Simulation summary

| formula | space group | case | method | softest optical mode frequency at q = 0 (negative if unstable) [cm⁻¹] |
|---|---|---|---|---|
| lead hafnium niobium oxide Pb2HfNbO6 | P4/mmm | - | MACE-MPA-0 (machine-learned potential) | -66.85 |
| ordered AlP0.2As0.8 | R3m | - | GFN1-xTB (tight binding) | 39.35 |
| europium cobalt oxide Eu3CoO4 | Pm-3m | - | MACE-MPA-0 (machine-learned potential) | -125.3 |
| C1 Si7 | P3m1 | - | PBEsol | 77.01 |
| scandium aluminum oxide ScAlO3 | R-3 | - | WC | 235.4 |
| lanthanum iron silicide LaFeSi | P4/nmm | - | vdW-DF-cx | 93.57 |
| hexagonal close-packed Li | - | - | r2SCAN | 122.4 |
| 1T-PdTe2 | - | (0001) plane strained biaxially by -3%, remaining dimensions unchanged | PBE | 85.25 |
| 2H-WSe2 | - | (0001) in-plane biaxial strain of -1% | LDA | 25.50 |
| Pb2CGe | P-4m2 | - | PBEsol | 37.47 |
| lithium calcium gallium telluride Li3CaGaTe4 | P-43m | - | PET-OMAD-S (machine-learned potential) | 52.52 |
| niccolite (NiAs) | - | P = 10 GPa | PET-OMat-S (machine-learned potential) | 150.6 |